Computed values

YZrNi4Ga2 (P-6m2) | PBEsol | enthalpy of formation -0.59 eV per atom
wurtzite MgTe (P63mc) | PBEsol | enthalpy of formation -0.82 eV per atom [experiment: formation enthalpy -208 kJ/mol (wurtzite (B4), 298 K)]
ordered InP0.2As0.4Sb0.4 (C2/m), [001]–[010] shear strain: +2.25% | PET-MAD-S 1.6 (machine-learned potential) | E_strain 1.283 meV atom⁻¹ | τ 0.747 GPa
Ni2AuAl (P4/mmm) | SCAN | volume per atom 12.4 Å^3/atom